Computed values

1. monoclinic Ir2As2TeSe [P21]: HLE16 E_onset (α = 10 μm⁻¹) 1.462 eV, reflectivity R(λ = 589 nm) 53.34 %, refractive index at 589 nm 5.271, absorption index k at 589 nm 2.420, refractive index at 193 nm 1.644, absorption index k at 193 nm 2.089
2. trigonal Co2NiCu(11-20) surface [P3m1], 7.4 Å film: EAM (force field) surface energy per unit area 2.05 J m-2
3. orthorhombic SnSi7C8 [Pmm2], germanium substituting for silicon (GeSi) (site 5 of 5), 7.14% Ge: GFN1-xTB (tight binding) calculated largest spacing between adjacent energy levels near the Fermi level 1.842 eV, calculated ε(lowest unoccupied) − ε(highest occupied) 1.842 eV
4. 24R-SiC, palladium substituting for silicon (PdSi) (site 6 of 8), 3.12% Pd: DFT-HSE06 (remark: doubtful: the step to a band edge, which was taken from another method's bands, may not hold here) calculated ε(lowest unoccupied) − ε(highest occupied) 0.440 eV
5. monoclinic MnCo4Ni8(100) surface [C2/m], 11.7 Å film: DFT-PBEsol magnetic moment 1.19 μB/atom
6. In5AlP4Sb2 [Cm]: SOGGA cell volume per atom 27.1 Å^3/atom
7. monoclinic KHTeOF4 [P21]: DFT-HSE06 calculated largest spacing between adjacent energy levels near the Fermi level 6.717 eV, calculated ε(lowest unoccupied) − ε(highest occupied) 6.717 eV
8. rhombohedral Pb2STe(11-20) surface [R3m], 12.8 Å film: MS0 (remark: doubtful: it includes the strain energy of another functional's geometry) surface energy per unit area 0.26 J m-2
9. tetragonal FePd3 [I4/mmm]: r2SCAN+SOC magnetic moment 1.04 μB/atom; vs expt.: FePd3 (Cu3Au type, Pm-3m): saturation moment per atom = 1 μB (approximate value)
10. tetragonal CdGa2SiAs4 [I-42m]: rSCAN (remark: doubtful: it includes the strain energy of another functional's geometry) heat of formation -0.32 eV per atom
11. monoclinic Ge2STe [Cc]: DFT-PBEsol lattice parameter a 8.436 Å, lattice constant b 7.967 Å, cell parameter along the c axis 6.901 Å
12. Ta4CuGa [I422]: DFT-r2SCAN near-Fermi-level density of states (DOS, window half-width ≈ 0.4 eV) 0.648 states/eV per atom
13. AsTe [Fm-3m]: DFT-HSE06 near-Fermi-level density of states (DOS, window half-width ≈ 0.4 eV) 0.454 states/eV per atom
14. orthorhombic AgCuAu2Sn2(100) surface [Immm], 7.9 Å film: DFT-r2SCAN surface energy per unit area 0.73 J m-2
15. tetragonal ZrTi3N4(100) surface [I4/mmm], 4.3 Å film: DFT-PBEsol surface energy per unit area 1.51 J m-2
16. clinopyroxene CaFeGe2O6(001) surface, 5.2 Å film: DFT-r2SCAN largest atomic spin magnetic moment 3.493 μ_B
17. orthorhombic Hf3AlN [Cmcm], lead substituting for aluminum (PbAl), 1 in 6: DFT-r2SCAN near-Fermi-level density of states (DOS, window half-width ≈ 0.4 eV) 0.449 states/eV per atom
18. tetragonal Pt2AgGa [P4/mmm]: DFT-r2SCAN near-Fermi-level density of states (DOS, window half-width ≈ 0.4 eV) 0.244 states/eV per atom
19. orthorhombic V4C3 [Cmmm], neutral vanadium monovacancy (v_V) (5-fold site), 28-atom cell: DFT-r2SCAN mean outward displacement of first-shell atoms from the defect site 0.002 Å, largest host-atom relaxation distance 0.098 Å
20. orthorhombic TiPt(001) surface [Pnma], 10.9 Å film: DFT-PBEsol avg. NN distance rNN 2.577 Å, vertical distance between the film's topmost and bottommost nuclei 9.232 Å, minimum distance between any two atoms 2.504 Å
21. trigonal LaRh2P2 [P3221], neutral lanthanum monovacancy (VLa), 30-atom cell: DFT-HSE06 near-Fermi-level density of states (DOS, window half-width ≈ 0.4 eV) 0.375 states/eV per atom
22. orthorhombic InAl2AsSb2 [Imm2]: DFT-HSE06 cell volume per atom 28.8 Å^3/atom
23. monoclinic Ti5Ru8Al3 [P2/m], neutral titanium monovacancy (VTi) (next to 1 Al, 8 Ru and 5 Ti), 32-atom cell, from the pure elements: PET-OMAD-S (machine-learned potential) E_form 4.78 eV
24. tetragonal HfZn8 [I4/mmm]: DFT-HSE06 (remark: doubtful: it includes the strain energy of another functional's geometry) heat of formation -0.05 eV per atom